Calculated properties

We ran DFT (r2SCAN) on monoclinic Sc6PSe5 [C2/m, no. 12] and found that its ρλ product along the least favorable axis is 37.7 ×10⁻¹⁶ Ω m².
When tetragonal SrAu2Sn2 [I4/mmm, no. 139] is calculated with DFT (r2SCAN), the ρλ product along the least favorable axis is 15.6 ×10⁻¹⁶ Ω m².
We ran DFT (r2SCAN) on monoclinic La2RuGe [P21/m, no. 11] and found that its ρλ product along the least favorable axis is 33.2 ×10⁻¹⁶ Ω m².
We ran DFT (r2SCAN) on monoclinic Sc8Zr2In [C2/m, no. 12] and found that its ρλ product along the least favorable axis is 31.4 ×10⁻¹⁶ Ω m² and its charge-current spin polarization P_j is 9 %.
When orthorhombic YPtIn4 [Cmcm, no. 63] is calculated with DFT (r2SCAN), the ρλ product along the least favorable axis is 43.9 ×10⁻¹⁶ Ω m².
When orthorhombic Nb3WMo8 [Immm, no. 71] is calculated with DFT (r2SCAN), the ρλ product along the least favorable axis is 9.01 ×10⁻¹⁶ Ω m².
We ran DFT (r2SCAN) on Ho2Pt [Pnma] and found that its ρλ product along the least favorable axis is 34.6 ×10⁻¹⁶ Ω m².
When MnNbSe4 [P2/m] is calculated with r2SCAN+rVV10, the ρλ product along the least favorable axis is 124 ×10⁻¹⁶ Ω m² and the charge-current spin polarization P_j is 72 %.
We ran DFT (r2SCAN) on MgAgSn [I4/mmm] and found that its ρλ product along the least favorable axis is 12.6 ×10⁻¹⁶ Ω m².
We ran DFT (r2SCAN) on monoclinic Mn2Pd8Al [C2/m, no. 12] and found that its ρλ product along the least favorable axis is 25.0 ×10⁻¹⁶ Ω m².
We ran DFT (r2SCAN) on hexagonal NbRhGa [P-62m, no. 189] and found that its ρλ product along the least favorable axis is 31.2 ×10⁻¹⁶ Ω m².
When monoclinic MnCuAu6 [C2/m, no. 12] is calculated with DFT (r2SCAN), the ρλ product along the least favorable axis is 17.0 ×10⁻¹⁶ Ω m².